We ran SevenNet-l3i5 (machine-learned potential) on NiGa4 (P3121) (remark: without LO-TO splitting) and found that its top optical phonon is 246 cm⁻¹. We ran PBEsol on Pb3Hg3S2Se4 (P-3m1) (remark: without LO-TO splitting) and found that its top optical phonon is 228 cm⁻¹. We ran EAM (force field) on Pd₂Pt₃Ni₂ (I4mm) (remark: without LO-TO splitting) and found that its top optical phonon is 262 cm⁻¹. We ran rVV10 on C2H8N4O3 (P21/c) (at 0.5 GPa) (remark: without LO-TO splitting) and found that its top optical phonon is 3402 cm⁻¹. We ran PET-OMAD-S (machine-learned potential) on La₃CP (Cmcm) (remark: without LO-TO splitting) and found that its top optical phonon is 358 cm⁻¹. We ran SOGGA on Sr₂CaPBi (P4/mmm) (remark: without LO-TO splitting) and found that its top optical phonon is 348 cm⁻¹. We ran PBEsol on Sc4PtAu2Ga (R-3m) (remark: without LO-TO splitting) and found that its top optical phonon is 235 cm⁻¹. When LiCdInSe₃ (Cm) is calculated with PBEsol (remark: without LO-TO splitting), the top optical phonon is 382 cm⁻¹. We ran WC on LiYNiSn (F4̄3m) (remark: without LO-TO splitting) and found that its top optical phonon is 372 cm⁻¹. We ran LDA on Mg₂Cu (Fm3̄m) (keeping the Mg₂Ni lattice) (remark: without LO-TO splitting) and found that its top optical phonon is 276 cm⁻¹. We ran PET-OMat-S (machine-learned potential) on Ir2Co5Ni3 (P3m1) (remark: without LO-TO splitting) and found that its top optical phonon is 285 cm⁻¹. When UAuP2 (I4/mmm) is calculated with PET-OMat-S (machine-learned potential) (remark: without LO-TO splitting), the top optical phonon is 325 cm⁻¹. We ran PBEsol on Ca3In2O6 (I4/mmm) (remark: without LO-TO splitting) and found that its top optical phonon is 679 cm⁻¹. We ran PET-OMat-S (machine-learned potential) on HfTiN (P4/nmm) (remark: without LO-TO splitting) and found that its top optical phonon is 493 cm⁻¹. When Mg₇Pb (P6̄m2) is calculated with PBEsol (remark: without LO-TO splitting), the top optical phonon is 246 cm⁻¹. We ran PBEsol on V₄Mo (R3̄m) (remark: without LO-TO splitting) and found that its top optical phonon is 266 cm⁻¹. We ran PBEsol on NbV₅ (Cmmm) (remark: without LO-TO splitting) and found that its top optical phonon is 274 cm⁻¹. When Sb4N6S (Pnnm) is calculated with PBEsol (remark: without LO-TO splitting), the top optical phonon is 847 cm⁻¹. We ran MACE-MPA-0 (machine-learned potential) on Cs₄TiO₄ (C2/m) (remark: doubtful: it relaxed to a cell whose proportions differ from the given one's by over 8%; without LO-TO splitting) and found that its top optical phonon is 593 cm⁻¹. When Hf₃Mn₄Al (R3̄m) is calculated with PBEsol (remark: without LO-TO splitting), the top optical phonon is 296 cm⁻¹. We ran PET-OMAD-S (machine-learned potential) on YZr₂Ge₄ (Immm) (remark: without LO-TO splitting) and found that its top optical phonon is 247 cm⁻¹. We ran r2SCAN on Sc₃FeIn (Pm3̄m) (remark: without LO-TO splitting) and found that its top optical phonon is 249 cm⁻¹. When Zr₂Ir₃CuSi₄ (P4̄m2) is calculated with PBEsol (remark: without LO-TO splitting), the top optical phonon is 469 cm⁻¹. When LiAg2VS3Se (Cm) is calculated with PET-OMAD-S (machine-learned potential) (remark: without LO-TO splitting), the top optical phonon is 447 cm⁻¹. We ran EAM (force field) on Zr₄Mo₃ (C2/m) (remark: without LO-TO splitting) and found that its top optical phonon is 243 cm⁻¹. We ran PBEsol+D3(BJ) on CdMg4S2Se3 (I-4m2) (remark: without LO-TO splitting) and found that its top optical phonon is 381 cm⁻¹. When CoPd₃Fe₃ (R3m) is calculated with EAM (force field) (remark: without LO-TO splitting), the top optical phonon is 272 cm⁻¹. When MgScS₂ (R3̄m) is calculated with HSE06 (remark: without LO-TO splitting), the top optical phonon is 314 cm⁻¹. We ran PBEsol on Nb₂W₃Mo₄ (P3̄m1) (remark: without LO-TO splitting) and found that its top optical phonon is 253 cm⁻¹. We ran rev-vdW-DF2 on Mo2S2SeTe (P3m1) (-3% biaxial strain in the (0001) plane) (remark: without LO-TO splitting) and found that its top optical phonon is 433 cm⁻¹. We ran MACE-MPA-0 (machine-learned potential) on Sn₂ZrPbO₆ (P4mm) (remark: without LO-TO splitting) and found that its top optical phonon is 680 cm⁻¹. When SnZn₃Se₄ (I4/mmm) is calculated with PET-OMat-S (machine-learned potential) (remark: without LO-TO splitting), the top optical phonon is 167 cm⁻¹.